First-principles data

According to HSE06, Ti2La2SiO9 [C2/m] has a HSE06 Fermi surface complexity factor for electrons of 5.4, a smallest principal electron effective mass (HSE06) of 0.78 m_e, a smallest HSE06 direct gap between the first and second conduction bands near the band edge of 0.34 eV, an assured electron complexity factor (HSE06) of 4.8, an assured m*_DOS,e (HSE06) of 5.96 m_e and a HSE06 minimum same-k energy spacing from the lowest conduction band to the next near the conduction band minimum (up to 5 eV) of 0.34 eV.
At the HSE06 level, AlInO3 [P6_3/mmc] shows a HSE06 Fermi surface complexity factor for electrons of 1, a smallest principal electron effective mass (HSE06) of 0.30 m_e, a largest principal electron effective mass (HSE06) of 0.32 m_e, a smallest HSE06 direct gap between the first and second conduction bands near the band edge of 1.47 eV, an assured electron complexity factor (HSE06) of 1 and an assured m*_DOS,e (HSE06) of 0.30 m_e.
At the HSE06 level, ThNd2O4Te [P4/mmm] (remark: without spin-orbit coupling) shows a HSE06 Fermi surface complexity factor for electrons of 2.5, a smallest principal electron effective mass (HSE06) of 2.59 m_e, a largest principal electron effective mass (HSE06) of 9.63 m_e, a smallest HSE06 direct gap between the first and second conduction bands near the band edge of 1.07 eV, an assured electron complexity factor (HSE06) of 2.5 and an assured m*_DOS,e (HSE06) of 5.67 m_e.
At the HSE06 level, GaScO3 [C2/m] shows a HSE06 Fermi surface complexity factor for electrons of 1, a smallest principal electron effective mass (HSE06) of 0.39 m_e, a largest principal electron effective mass (HSE06) of 0.55 m_e, a smallest HSE06 direct gap between the first and second conduction bands near the band edge of 0.68 eV, an assured electron complexity factor (HSE06) of 1 and an assured m*_DOS,e (HSE06) of 0.45 m_e.
According to HSE06, SnO5S [C2/c] has a HSE06 Fermi surface complexity factor for electrons of 1, a smallest principal electron effective mass (HSE06) of 0.47 m_e, a largest principal electron effective mass (HSE06) of 0.72 m_e, a smallest HSE06 direct gap between the first and second conduction bands near the band edge of 2.74 eV, an assured electron complexity factor (HSE06) of 1 and an assured m*_DOS,e (HSE06) of 0.61 m_e.
At the HSE06 level, CdBi2O4 [I4/mmm] shows a HSE06 Fermi surface complexity factor for electrons of 1.2, a smallest principal electron effective mass (HSE06) of 0.24 m_e, a largest principal electron effective mass (HSE06) of 0.90 m_e, a smallest HSE06 direct gap between the first and second conduction bands near the band edge of 2.72 eV, an assured electron complexity factor (HSE06) of 1.2 and an assured m*_DOS,e (HSE06) of 0.36 m_e.
At the HSE06 level, BaMg3Ga2Ge2O10Cl2 [P-1] shows a HSE06 Fermi surface complexity factor for electrons of 1, a smallest principal electron effective mass (HSE06) of 0.39 m_e, a largest principal electron effective mass (HSE06) of 0.57 m_e, a smallest HSE06 direct gap between the first and second conduction bands near the band edge of 2.13 eV, an assured electron complexity factor (HSE06) of 1 and an assured m*_DOS,e (HSE06) of 0.44 m_e.
According to HSE06, AgNdO2 [R-3m] (remark: without spin-orbit coupling) has a HSE06 Fermi surface complexity factor for electrons of 1, a smallest principal electron effective mass (HSE06) of 0.41 m_e, a largest principal electron effective mass (HSE06) of 0.84 m_e, a smallest HSE06 direct gap between the first and second conduction bands near the band edge of 2.69 eV, an assured electron complexity factor (HSE06) of 1 and an assured m*_DOS,e (HSE06) of 0.64 m_e.
At the HSE06 level, Mg2Be4GaAl3N8 [P-3m1] shows a HSE06 Fermi surface complexity factor for electrons of 1, a smallest principal electron effective mass (HSE06) of 0.34 m_e, a largest principal electron effective mass (HSE06) of 0.37 m_e, a smallest HSE06 direct gap between the first and second conduction bands near the band edge of 0.37 eV, an assured electron complexity factor (HSE06) of 1 and an assured m*_DOS,e (HSE06) of 0.34 m_e.
According to HSE06, Ca3MgCdO5 [Cm] has a HSE06 Fermi surface complexity factor for electrons of 1, a smallest principal electron effective mass (HSE06) of 0.38 m_e, a largest principal electron effective mass (HSE06) of 0.44 m_e, a smallest HSE06 direct gap between the first and second conduction bands near the band edge of 2.67 eV, an assured electron complexity factor (HSE06) of 1 and an assured m*_DOS,e (HSE06) of 0.40 m_e.
At the HSE06 level, AuLaO2 [R-3m] shows a HSE06 Fermi surface complexity factor for electrons of 4.1, a smallest principal electron effective mass (HSE06) of 0.34 m_e, a largest principal electron effective mass (HSE06) of 0.89 m_e, a smallest HSE06 direct gap between the first and second conduction bands near the band edge of 2.34 eV, an assured electron complexity factor (HSE06) of 4.1 and an assured m*_DOS,e (HSE06) of 1.10 m_e.
According to HSE06, gallium(III) arsenate (GaAsO4) [I-4] has a HSE06 Fermi surface complexity factor for electrons of 1, a smallest principal electron effective mass (HSE06) of 0.47 m_e, a largest principal electron effective mass (HSE06) of 0.52 m_e, an assured electron complexity factor (HSE06) of 1, an assured m*_DOS,e (HSE06) of 0.50 m_e and a HSE06 minimum same-k energy spacing from the lowest conduction band to the next near the conduction band minimum (up to 5 eV) of 4.35 eV.
According to HSE06, SrGe4O9 [P321] has a HSE06 Fermi surface complexity factor for electrons of 1, a smallest principal electron effective mass (HSE06) of 0.37 m_e, a largest principal electron effective mass (HSE06) of 0.39 m_e, a smallest HSE06 direct gap between the first and second conduction bands near the band edge of 1.74 eV, an assured electron complexity factor (HSE06) of 1 and an assured m*_DOS,e (HSE06) of 0.38 m_e.
At the HSE06 level, zinc metagermanate (ZnGeO3) [C2/c] shows a HSE06 Fermi surface complexity factor for electrons of 1, a smallest principal electron effective mass (HSE06) of 0.29 m_e, a largest principal electron effective mass (HSE06) of 0.33 m_e, a smallest HSE06 direct gap between the first and second conduction bands near the band edge of 2.99 eV, an assured electron complexity factor (HSE06) of 1 and an assured m*_DOS,e (HSE06) of 0.31 m_e.
At the HSE06 level, Sn6SiO8 [P6_3mc] shows a HSE06 Fermi surface complexity factor for electrons of 3, a smallest principal electron effective mass (HSE06) of 0.45 m_e, a largest principal electron effective mass (HSE06) of 0.55 m_e, a smallest HSE06 direct gap between the first and second conduction bands near the band edge of 0.55 eV, an assured electron complexity factor (HSE06) of 1.6 and an assured m*_DOS,e (HSE06) of 0.63 m_e.
At the HSE06 level, Ga2Ge2O7 [P2/m] shows a HSE06 Fermi surface complexity factor for electrons of 1, a smallest principal electron effective mass (HSE06) of 0.25 m_e, a largest principal electron effective mass (HSE06) of 0.31 m_e, a smallest HSE06 direct gap between the first and second conduction bands near the band edge of 1.06 eV, an assured electron complexity factor (HSE06) of 1 and an assured m*_DOS,e (HSE06) of 0.28 m_e.
At the HSE06 level, Al2Ga4O9 [P-3c1] shows a HSE06 Fermi surface complexity factor for electrons of 1, a smallest principal electron effective mass (HSE06) of 0.31 m_e, a largest principal electron effective mass (HSE06) of 0.33 m_e, a smallest HSE06 direct gap between the first and second conduction bands near the band edge of 1.17 eV, an assured electron complexity factor (HSE06) of 1 and an assured m*_DOS,e (HSE06) of 0.31 m_e.
According to HSE06, beryllium silicon nitride (BeSiN2) [Pbam] has a HSE06 Fermi surface complexity factor for electrons of 2, a smallest principal electron effective mass (HSE06) of 0.38 m_e, a largest principal electron effective mass (HSE06) of 0.61 m_e, a smallest HSE06 direct gap between the first and second conduction bands near the band edge of 1.34 eV, an assured electron complexity factor (HSE06) of 2 and an assured m*_DOS,e (HSE06) of 0.79 m_e.
At the HSE06 level, Zn2Mg5O7 [R-3m] shows a HSE06 Fermi surface complexity factor for electrons of 1.2, a smallest principal electron effective mass (HSE06) of 0.34 m_e, a largest principal electron effective mass (HSE06) of 2.28 m_e, a smallest HSE06 direct gap between the first and second conduction bands near the band edge of 1.61 eV, an assured electron complexity factor (HSE06) of 1.2 and an assured m*_DOS,e (HSE06) of 0.54 m_e.
At the HSE06 level, AlGaMgON2 [Cmc2_1] shows a HSE06 Fermi surface complexity factor for electrons of 1, a smallest principal electron effective mass (HSE06) of 0.27 m_e, a largest principal electron effective mass (HSE06) of 0.28 m_e, a smallest HSE06 direct gap between the first and second conduction bands near the band edge of 2.48 eV, an assured electron complexity factor (HSE06) of 1 and an assured m*_DOS,e (HSE06) of 0.27 m_e.
According to HSE06, cadmium metagermanate ilmenite has a HSE06 Fermi surface complexity factor for electrons of 1, a smallest principal electron effective mass (HSE06) of 0.24 m_e, a largest principal electron effective mass (HSE06) of 0.25 m_e, an assured electron complexity factor (HSE06) of 1, an assured m*_DOS,e (HSE06) of 0.24 m_e and a HSE06 minimum same-k energy spacing from the lowest conduction band to the next near the conduction band minimum (up to 5 eV) of 4.34 eV.
At the HSE06 level, yttrium orthoarsenate (YAsO4) [Cmcm] shows a HSE06 Fermi surface complexity factor for electrons of 1, a smallest principal electron effective mass (HSE06) of 0.43 m_e, a largest principal electron effective mass (HSE06) of 0.53 m_e, a smallest HSE06 direct gap between the first and second conduction bands near the band edge of 0.84 eV, an assured electron complexity factor (HSE06) of 1 and an assured m*_DOS,e (HSE06) of 0.47 m_e.
At the HSE06 level, IrAl5Ga2O12 [P-1] shows a HSE06 Fermi surface complexity factor for electrons of 1, a smallest principal electron effective mass (HSE06) of 0.37 m_e, a largest principal electron effective mass (HSE06) of 0.41 m_e, a smallest HSE06 direct gap between the first and second conduction bands near the band edge of 0.49 eV, an assured electron complexity factor (HSE06) of 1 and an assured m*_DOS,e (HSE06) of 0.38 m_e.
At the HSE06 level, Zn2Mg3O5 [I4/mmm] shows a HSE06 Fermi surface complexity factor for electrons of 1, a smallest principal electron effective mass (HSE06) of 0.33 m_e, a largest principal electron effective mass (HSE06) of 0.40 m_e, a smallest HSE06 direct gap between the first and second conduction bands near the band edge of 2.23 eV, an assured electron complexity factor (HSE06) of 1 and an assured m*_DOS,e (HSE06) of 0.34 m_e.